Simulation summary

compound, space group, functional, result, experiment
BaMg5Sb4, P-3m1, HSE06, theoretical least direct gap 1.64 eV, -
rhombohedral dibismuth triselenide, -, HSE06+D3, energy of formation -0.42 eV/atom, "formation enthalpy = -33.5 kcal/mol (298 K, high-temperature calorimetry)"